{"formula": "Zn2HgMg2Se5", "sg": "R3m, #160", "case": "(11-20) surface plane, 6.2-Å-thick slab", "xc": "HSE03", "remark": "doubtful: it includes the strain energy of another functional's geometry", "specific surface energy [J m⁻²]": 0.37}
{"formula": "B19′ TiNi", "case": "(001) surface plane, 4.6-Å-thick slab", "xc": "LDA", "remark": "doubtful: it includes the strain energy of another functional's geometry", "specific surface energy [J m⁻²]": 2.03}
{"formula": "Sc4Y5Mg", "sg": "P4/mmm, #123", "case": "(110) surface plane, 9.7-Å-thick slab", "xc": "HISS", "remark": "doubtful: it includes the strain energy of another functional's geometry", "specific surface energy [J m⁻²]": 1.06}
{"formula": "Cd3O2Cl2", "sg": "P2_1/c, #14", "case": "(001) surface plane, 8.9-Å-thick slab", "xc": "PBEsol", "specific surface energy [J m⁻²]": 0.55}